Simulation summary

Formula  Space group  System  Theory  Result
orthorhombic Sr2ScGaO5  -  N_O, Wyckoff position 4b at (0.25, 0.66, 0.34)  r2SCAN with HSE06 band edges  (−/0) thermodynamic transition level above the valence band edge 1.62 eV; (−/0) thermodynamic transition level below the conduction band edge 2.89 eV
Zn2SnSiP4  I-4  Sb on Sn's site  r2SCAN with HSE06 band edges  FWHM at 300 K of the luminescence from hole capture by a centre of charge 0 0.28 eV